Calculated properties

With transition-state theory with Eckart tunneling on r2SCAN-D4//ωB97X-D3(BJ), we obtain for Si(CH<sub>3</sub>)<sub>4</sub> + SiH<sub>3</sub>N(CH<sub>3</sub>)<sub>2</sub> → Si(CH<sub>3</sub>)<sub>3</sub>(N(CH<sub>3</sub>)<sub>2</sub>) + SiH<sub>3</sub>CH<sub>3</sub> (ligand exchange, gas phase) (remark: not checked against measurements) a log10 of the rate constant in cm³ molecule⁻¹ s⁻¹ (100 °C, high-pressure limit) of -46.7, a log10 of the rate constant in cm³ molecule⁻¹ s⁻¹ (200 °C, high-pressure limit) of -40.3, a log10 of the rate constant in cm³ molecule⁻¹ s⁻¹ (300 °C, high-pressure limit) of -36.1 and a log10 of the rate constant in cm³ molecule⁻¹ s⁻¹ (400 °C, high-pressure limit) of -33.2. Calculations on the gas-phase abstraction Rh(MeCp)(chd) + F → Rh(cyclo[CH2CHCHCHCHCH])(MeCp) + HF (chd: 1,3-cyclohexadiene) with transition-state theory with Eckart tunneling on r2SCAN-D4//ωB97X-D3(BJ) (remark: not checked against measurements; in ωB97M-V at 300 °C it's limited by collisions, so only an upper bound; overstated, as the saddle lies below the reactants) yield a log10 of the rate constant in cm³ molecule⁻¹ s⁻¹ (100 °C, high-pressure limit) of -9.3, a log10 of the rate constant in cm³ molecule⁻¹ s⁻¹ (200 °C, high-pressure limit) of -9.2, a log10 of the rate constant in cm³ molecule⁻¹ s⁻¹ (300 °C, high-pressure limit) of -9.2 and a log10 of the rate constant in cm³ molecule⁻¹ s⁻¹ (400 °C, high-pressure limit) of -9.2. With transition-state theory with Eckart tunneling on PW6B95-D3(BJ)//ωB97X-D3(BJ), we obtain for the gas-phase protolysis TiCp(OH)2Cl + H2O → TiCp(OH)3 + HCl (remark: the same calculation in ωB97M-V missed its lab check on rates) a log10 of the rate constant in cm³ molecule⁻¹ s⁻¹ (100 °C, high-pressure limit) of -18.9, a log10 of the rate constant in cm³ molecule⁻¹ s⁻¹ (200 °C, high-pressure limit) of -18.0, a log10 of the rate constant in cm³ molecule⁻¹ s⁻¹ (300 °C, high-pressure limit) of -17.4 and a log10 of the rate constant in cm³ molecule⁻¹ s⁻¹ (400 °C, high-pressure limit) of -17.0. Calculations on gas-phase MoOCl<sub>3</sub> + HN(CH<sub>3</sub>)<sub>2</sub> ⟶ MoO(N(CH<sub>3</sub>)<sub>2</sub>)Cl<sub>2</sub> + HCl with transition-state theory with Eckart tunneling on PW6B95-D3(BJ)//ωB97X-D3(BJ) (remark: the same calculation in ωB97M-V missed its lab check on rates; the pair may be trapped as a complex) yield a log10 of the rate constant in cm³ molecule⁻¹ s⁻¹ (100 °C, high-pressure limit) of -18.1, a log10 of the rate constant in cm³ molecule⁻¹ s⁻¹ (200 °C, high-pressure limit) of -17.5, a log10 of the rate constant in cm³ molecule⁻¹ s⁻¹ (300 °C, high-pressure limit) of -17.0 and a log10 of the rate constant in cm³ molecule⁻¹ s⁻¹ (400 °C, high-pressure limit) of -16.7. Calculations on the gas-phase abstraction Ni(dmap)2 + CH3 → Ni(CH3N(CH3)CHCH(CH3)O)(dmap) + CH4 (dmap: 1-dimethylamino-2-propoxide) with transition-state theory with Eckart tunneling on r2SCAN-D4//ωB97X-D3(BJ) (remark: not checked against measurements) yield a log10 of the rate constant in cm³ molecule⁻¹ s⁻¹ (100 °C, high-pressure limit) of -16.0, a log10 of the rate constant in cm³ molecule⁻¹ s⁻¹ (200 °C, high-pressure limit) of -15.5, a log10 of the rate constant in cm³ molecule⁻¹ s⁻¹ (300 °C, high-pressure limit) of -15.1 and a log10 of the rate constant in cm³ molecule⁻¹ s⁻¹ (400 °C, high-pressure limit) of -14.7. Calculations on the gas-phase reaction Rh(hfac)(CO)<sub>2</sub> + NH<sub>3</sub> → RhH(hfac)(NH<sub>2</sub>)(CO)<sub>2</sub> (hfac: hexafluoroacetylacetonate) with transition-state theory with Eckart tunneling on PW6B95-D3(BJ)//ωB97X-D3(BJ) (remark: the same calculation in ωB97M-V missed its lab check on rates; may be far slower at low pressure) yield a log10 of the rate constant in cm³ molecule⁻¹ s⁻¹ (100 °C, high-pressure limit) of -37.6, a log10 of the rate constant in cm³ molecule⁻¹ s⁻¹ (200 °C, high-pressure limit) of -32.5, a log10 of the rate constant in cm³ molecule⁻¹ s⁻¹ (300 °C, high-pressure limit) of -29.1 and a log10 of the rate constant in cm³ molecule⁻¹ s⁻¹ (400 °C, high-pressure limit) of -26.6. With transition-state theory with Eckart tunneling on ωB97M-V//ωB97X-D3(BJ), we obtain for the gas-phase protolysis Ru(CH3)Cp(CO)2 + HCOOH → Ru(HCOO)Cp(CO)2 + CH4 (remark: this method missed its lab check on rates; one step's saddle wasn't found in DFT) a log10 of the rate constant in cm³ molecule⁻¹ s⁻¹ (100 °C, high-pressure limit) of -29.3, a log10 of the rate constant in cm³ molecule⁻¹ s⁻¹ (200 °C, high-pressure limit) of -26.2, a log10 of the rate constant in cm³ molecule⁻¹ s⁻¹ (300 °C, high-pressure limit) of -24.1 and a log10 of the rate constant in cm³ molecule⁻¹ s⁻¹ (400 °C, high-pressure limit) of -22.6. Calculations on the gas-phase protolysis SiH2ClCH3 + H2 → SiH3Cl + CH4 with transition-state theory with Eckart tunneling on PW6B95-D3(BJ)//ωB97X-D3(BJ) (remark: the same calculation in ωB97M-V missed its lab check on rates) yield a log10 of the rate constant in cm³ molecule⁻¹ s⁻¹ (100 °C, high-pressure limit) of -50.1, a log10 of the rate constant in cm³ molecule⁻¹ s⁻¹ (200 °C, high-pressure limit) of -42.2, a log10 of the rate constant in cm³ molecule⁻¹ s⁻¹ (300 °C, high-pressure limit) of -37.0 and a log10 of the rate constant in cm³ molecule⁻¹ s⁻¹ (400 °C, high-pressure limit) of -33.3. Calculations on the protonolysis reaction Al(CH<sub>3</sub>)<sub>2</sub>Cl + CH<sub>3</sub>CH(CH<sub>3</sub>)OH → Al(CH<sub>3</sub>CH(CH<sub>3</sub>)O)(CH<sub>3</sub>)Cl + CH<sub>4</sub> in the gas phase with transition-state theory with Eckart tunneling on ωB97M-V//ωB97X-D3(BJ) (remark: this method missed its lab check on rates; overstated, as the saddle lies below the reactants) yield a log10 of the rate constant in cm³ molecule⁻¹ s⁻¹ (100 °C, high-pressure limit) of -12.5, a log10 of the rate constant in cm³ molecule⁻¹ s⁻¹ (200 °C, high-pressure limit) of -13.2, a log10 of the rate constant in cm³ molecule⁻¹ s⁻¹ (300 °C, high-pressure limit) of -13.6 and a log10 of the rate constant in cm³ molecule⁻¹ s⁻¹ (400 °C, high-pressure limit) of -13.8. With transition-state theory with Eckart tunneling on CCSD(T)//ωB97X-D3(BJ), we obtain for gas-phase ligand exchange between WH<sub>2</sub>F<sub>4</sub> and AlH<sub>3</sub> to form WH<sub>3</sub>F<sub>3</sub> and AlH<sub>2</sub>F (remark: not checked against measurements; in ωB97M-V at 300 °C it's limited by collisions, so only an upper bound; part of the path wasn't followed, so the barrier may be higher; overstated, as the saddle lies below the reactants; the pair may be trapped as a complex; its basis overbinds saddles with such heavy atoms, so the barrier is probably too low) a log10 of the rate constant in cm³ molecule⁻¹ s⁻¹ (100 °C, high-pressure limit) of -9.4, a log10 of the rate constant in cm³ molecule⁻¹ s⁻¹ (200 °C, high-pressure limit) of -9.3, a log10 of the rate constant in cm³ molecule⁻¹ s⁻¹ (300 °C, high-pressure limit) of -9.4 and a log10 of the rate constant in cm³ molecule⁻¹ s⁻¹ (400 °C, high-pressure limit) of -9.6. With transition-state theory with Eckart tunneling on ωB97M-V//ωB97X-D3(BJ), we obtain for the reaction of GeH<sub>4</sub> with SiHCl<sub>3</sub> to form GeH<sub>3</sub>SiCl<sub>3</sub> and H<sub>2</sub> in the gas phase (remark: not checked against measurements) a log10 of the rate constant in cm³ molecule⁻¹ s⁻¹ (100 °C, high-pressure limit) of -52.3, a log10 of the rate constant in cm³ molecule⁻¹ s⁻¹ (200 °C, high-pressure limit) of -44.1, a log10 of the rate constant in cm³ molecule⁻¹ s⁻¹ (300 °C, high-pressure limit) of -38.8 and a log10 of the rate constant in cm³ molecule⁻¹ s⁻¹ (400 °C, high-pressure limit) of -34.9. Calculations on the reaction of ZnCl<sub>2</sub> with Si<sub>2</sub>Cl<sub>6</sub> to form Zn(SiCl<sub>3</sub>)Cl and SiCl<sub>4</sub> in the gas phase with transition-state theory with Eckart tunneling on ωB97M-V//ωB97X-D3(BJ) (remark: not checked against measurements) yield a log10 of the rate constant in cm³ molecule⁻¹ s⁻¹ (100 °C, high-pressure limit) of -35.4, a log10 of the rate constant in cm³ molecule⁻¹ s⁻¹ (200 °C, high-pressure limit) of -30.9, a log10 of the rate constant in cm³ molecule⁻¹ s⁻¹ (300 °C, high-pressure limit) of -27.9 and a log10 of the rate constant in cm³ molecule⁻¹ s⁻¹ (400 °C, high-pressure limit) of -25.8. With transition-state theory with Eckart tunneling on ωB97M-V//ωB97X-D3(BJ), we obtain for SiH(CH<sub>3</sub>)<sub>3</sub> + CH<sub>3</sub> → SiH(CH<sub>2</sub>)(CH<sub>3</sub>)<sub>2</sub> + CH<sub>4</sub> (abstraction, gas phase) a log10 of the rate constant in cm³ molecule⁻¹ s⁻¹ (100 °C, high-pressure limit) of -18.8, a log10 of the rate constant in cm³ molecule⁻¹ s⁻¹ (200 °C, high-pressure limit) of -17.7, a log10 of the rate constant in cm³ molecule⁻¹ s⁻¹ (300 °C, high-pressure limit) of -16.8 and a log10 of the rate constant in cm³ molecule⁻¹ s⁻¹ (400 °C, high-pressure limit) of -16.2. With transition-state theory with Eckart tunneling on ωB97M-V//ωB97X-D3(BJ), we obtain for the gas-phase reaction Pt(CH<sub>3</sub>)<sub>2</sub>(CO)<sub>2</sub> + CH<sub>3</sub>CH<sub>2</sub>OH → Pt(CH<sub>3</sub>CH<sub>2</sub>O)(CH<sub>3</sub>)(CO)<sub>2</sub> + CH<sub>4</sub> (remark: this method missed its lab check on rates) a log10 of the rate constant in cm³ molecule⁻¹ s⁻¹ (100 °C, high-pressure limit) of -37.8, a log10 of the rate constant in cm³ molecule⁻¹ s⁻¹ (200 °C, high-pressure limit) of -33.2, a log10 of the rate constant in cm³ molecule⁻¹ s⁻¹ (300 °C, high-pressure limit) of -30.1 and a log10 of the rate constant in cm³ molecule⁻¹ s⁻¹ (400 °C, high-pressure limit) of -27.8. Calculations on gas-phase ligand exchange between ScBr<sub>3</sub> and SiCl(CH<sub>3</sub>)<sub>3</sub> to form ScBr<sub>2</sub>Cl and SiBr(CH<sub>3</sub>)<sub>3</sub> with transition-state theory with Eckart tunneling on PW6B95-D3(BJ)//ωB97X-D3(BJ) (remark: not checked against measurements; overstated, as the saddle lies below the reactants) yield a log10 of the rate constant in cm³ molecule⁻¹ s⁻¹ (100 °C, high-pressure limit) of -14.2, a log10 of the rate constant in cm³ molecule⁻¹ s⁻¹ (200 °C, high-pressure limit) of -14.4, a log10 of the rate constant in cm³ molecule⁻¹ s⁻¹ (300 °C, high-pressure limit) of -14.5 and a log10 of the rate constant in cm³ molecule⁻¹ s⁻¹ (400 °C, high-pressure limit) of -14.6. Calculations on the gas-phase oxidative addition of H<sub>2</sub>S to the acetylacetonate complex Rh(C<sub>2</sub>H<sub>4</sub>)(acac), yielding RhH(C<sub>2</sub>H<sub>4</sub>)(acac)(SH) (acac: acetylacetonate) with transition-state theory with Eckart tunneling on PBE0-D3(BJ)//ωB97X-D3(BJ) (remark: the same calculation in ωB97M-V missed its lab check on rates; in ωB97M-V at 300 °C it's limited by collisions, so only an upper bound; overstated, as the saddle lies below the reactants; may be far slower at low pressure) yield a log10 of the rate constant in cm³ molecule⁻¹ s⁻¹ (100 °C, high-pressure limit) of -9.4, a log10 of the rate constant in cm³ molecule⁻¹ s⁻¹ (200 °C, high-pressure limit) of -9.3, a log10 of the rate constant in cm³ molecule⁻¹ s⁻¹ (300 °C, high-pressure limit) of -9.3 and a log10 of the rate constant in cm³ molecule⁻¹ s⁻¹ (400 °C, high-pressure limit) of -9.3. Calculations on the gas-phase protolysis B(CH3)3 + PH3 → CH3B(CH3)PH2 + CH4 with transition-state theory with Eckart tunneling on PW6B95-D3(BJ)//ωB97X-D3(BJ) (remark: the same calculation in ωB97M-V missed its lab check on rates) yield a log10 of the rate constant in cm³ molecule⁻¹ s⁻¹ (100 °C, high-pressure limit) of -29.9, a log10 of the rate constant in cm³ molecule⁻¹ s⁻¹ (200 °C, high-pressure limit) of -26.6, a log10 of the rate constant in cm³ molecule⁻¹ s⁻¹ (300 °C, high-pressure limit) of -24.3 and a log10 of the rate constant in cm³ molecule⁻¹ s⁻¹ (400 °C, high-pressure limit) of -22.6. Calculations on the gas-phase protolysis MoO2(acac)2 + HCOOH → MoO2(HCOO)(acac) + Hacac (Hacac: acetylacetone (enol), acac: acetylacetonate) with transition-state theory with Eckart tunneling on r2SCAN-D4//ωB97X-D3(BJ) (remark: the same calculation in ωB97M-V missed its lab check on rates; overstated, as the saddle lies below the reactants) yield a log10 of the rate constant in cm³ molecule⁻¹ s⁻¹ (100 °C, high-pressure limit) of -13.0, a log10 of the rate constant in cm³ molecule⁻¹ s⁻¹ (200 °C, high-pressure limit) of -13.4, a log10 of the rate constant in cm³ molecule⁻¹ s⁻¹ (300 °C, high-pressure limit) of -13.7 and a log10 of the rate constant in cm³ molecule⁻¹ s⁻¹ (400 °C, high-pressure limit) of -13.8. With transition-state theory with Eckart tunneling on PW6B95-D3(BJ)//ωB97X-D3(BJ), we obtain for the gas-phase ligand exchange WH(CH3)5 + AlH3 → WH2(CH3)4 + AlH2(CH3) (remark: not checked against measurements; in ωB97M-V at 300 °C it's limited by collisions, so only an upper bound; overstated, as the saddle lies below the reactants; the pair may be trapped as a complex) a log10 of the rate constant in cm³ molecule⁻¹ s⁻¹ (100 °C, high-pressure limit) of -9.4, a log10 of the rate constant in cm³ molecule⁻¹ s⁻¹ (200 °C, high-pressure limit) of -9.3, a log10 of the rate constant in cm³ molecule⁻¹ s⁻¹ (300 °C, high-pressure limit) of -9.3 and a log10 of the rate constant in cm³ molecule⁻¹ s⁻¹ (400 °C, high-pressure limit) of -9.2. Calculations on the gas-phase ligand exchange SiBr4 + Al(N(CH3)2)3 → SiBr3N(CH3)2 + Al(N(CH3)2)2Br with transition-state theory with Eckart tunneling on r2SCAN-D4//ωB97X-D3(BJ) (remark: not checked against measurements) yield a log10 of the rate constant in cm³ molecule⁻¹ s⁻¹ (100 °C, high-pressure limit) of -18.4, a log10 of the rate constant in cm³ molecule⁻¹ s⁻¹ (200 °C, high-pressure limit) of -17.9, a log10 of the rate constant in cm³ molecule⁻¹ s⁻¹ (300 °C, high-pressure limit) of -17.5 and a log10 of the rate constant in cm³ molecule⁻¹ s⁻¹ (400 °C, high-pressure limit) of -17.2. With transition-state theory with Eckart tunneling on PW6B95-D3(BJ)//ωB97X-D3(BJ), we obtain for gas-phase ligand exchange between WO(CH<sub>3</sub>)<sub>2</sub>F<sub>2</sub> and Al(CH<sub>3</sub>)<sub>3</sub> to form WO(CH<sub>3</sub>)<sub>3</sub>F and Al(CH<sub>3</sub>)<sub>2</sub>F (remark: not checked against measurements; in ωB97M-V at 300 °C it's limited by collisions, so only an upper bound; overstated, as the saddle lies below the reactants) a log10 of the rate constant in cm³ molecule⁻¹ s⁻¹ (100 °C, high-pressure limit) of -9.5, a log10 of the rate constant in cm³ molecule⁻¹ s⁻¹ (200 °C, high-pressure limit) of -9.5, a log10 of the rate constant in cm³ molecule⁻¹ s⁻¹ (300 °C, high-pressure limit) of -9.6 and a log10 of the rate constant in cm³ molecule⁻¹ s⁻¹ (400 °C, high-pressure limit) of -10.1. Calculations on the gas-phase reaction Nb(CH<sub>3</sub>)<sub>3</sub>Cl<sub>2</sub> + N<sub>2</sub>H<sub>4</sub> → Nb(NH<sub>2</sub>NH)(CH<sub>3</sub>)<sub>2</sub>Cl<sub>2</sub> + CH<sub>4</sub> with transition-state theory with Eckart tunneling on r2SCAN-D4//ωB97X-D3(BJ) (remark: the same calculation in ωB97M-V missed its lab check on rates) yield a log10 of the rate constant in cm³ molecule⁻¹ s⁻¹ (100 °C, high-pressure limit) of -16.6, a log10 of the rate constant in cm³ molecule⁻¹ s⁻¹ (200 °C, high-pressure limit) of -16.4, a log10 of the rate constant in cm³ molecule⁻¹ s⁻¹ (300 °C, high-pressure limit) of -16.2 and a log10 of the rate constant in cm³ molecule⁻¹ s⁻¹ (400 °C, high-pressure limit) of -16.1. Calculations on the protonolysis reaction ScBr<sub>3</sub> + CH<sub>3</sub>C(O)OH → Sc(CH<sub>3</sub>C(O)O)Br<sub>2</sub> + HBr in the gas phase with transition-state theory with Eckart tunneling on ωB97M-V//ωB97X-D3(BJ) (remark: this method missed its lab check on rates; in ωB97M-V at 300 °C it's limited by collisions, so only an upper bound; overstated, as the saddle lies below the reactants) yield a log10 of the rate constant in cm³ molecule⁻¹ s⁻¹ (100 °C, high-pressure limit) of -9.5, a log10 of the rate constant in cm³ molecule⁻¹ s⁻¹ (200 °C, high-pressure limit) of -9.5, a log10 of the rate constant in cm³ molecule⁻¹ s⁻¹ (300 °C, high-pressure limit) of -9.4 and a log10 of the rate constant in cm³ molecule⁻¹ s⁻¹ (400 °C, high-pressure limit) of -9.5. Calculations on the gas-phase ligand exchange MoBr4 + SiH(CH3)3 → MoHBr3 + SiBr(CH3)3 with transition-state theory with Eckart tunneling on PBE0-D3(BJ)//ωB97X-D3(BJ) (remark: not checked against measurements) yield a log10 of the rate constant in cm³ molecule⁻¹ s⁻¹ (100 °C, high-pressure limit) of -23.0, a log10 of the rate constant in cm³ molecule⁻¹ s⁻¹ (200 °C, high-pressure limit) of -21.3, a log10 of the rate constant in cm³ molecule⁻¹ s⁻¹ (300 °C, high-pressure limit) of -20.1 and a log10 of the rate constant in cm³ molecule⁻¹ s⁻¹ (400 °C, high-pressure limit) of -19.2.